Simulation summary

compound & symmetry & system & theory & remark & mean electron mass [electron masses] \\
\hline
BaZnC$_2$O$_6$ & R$\bar{3}$m & - & r²SCAN-L & - & 0.67 \\
CrO8SiY2 & I-4 & at the lattice parameters of Y2SiMoO8 & r²SCAN & - & 3.22 \\
Rb$_2$SeBr$_6$ & Fm$\bar{3}$m & at the lattice parameters of Rb$_2$SeCl$_6$ & TASK & - & 0.38 \\
In$_2$CS & I$\bar{4}$2d & - & HSEsol & - & 0.12 \\
C$_6$H$_{16}$Al$_2$Cl$_4$N$_2$ & P$\bar{1}$ & P = 1.5 GPa & TASK & - & 0.89 \\
HgZn$_4$SeTe$_4$ & Cm & - & GGA-PBEsol & - & 0.05 \\
AuInS$_2$ & P4$_2$/m & - & LDA & doubtful: it relaxed to a cell whose proportions differ from the given one's by over 8% & 0.73 \\
Pb3CdS4 & R-3m & on the lattice of Pb3CdSe4 & GGA-PBEsol & - & 0.18 \\
Ag$_2$InAsS$_4$ & Ama2 & - & GGA-PBEsol & doubtful & 0.54 \\
Cu$_2$NbVO$_6$ & R3 & -4.5% [0001] uniaxial strain & r²SCAN & - & 2.49 \\
CsCN & Pmmn & - & LDA & - & 0.69 \\
K$_2$Se$_5$ (potassium pentaselenide) & C2/m & - & HSE & - & 0.54 \\